r2SCAN+rVV10 run on Sr2Ca2GeTe2 (Fdd2, no. 43) finished: bulk modulus B0 = 36 GPa
r2SCAN+rVV10 run on Ba3ScRuAsO4 (P4/nmm) finished: ρ = 5.92 g cm⁻³, energy above the lowest-energy combination of other phases = 130 meV/atom, atomisation energy per atom = 5.75 eV atom⁻¹, DOS at the Fermi level = 0.18 per eV per atom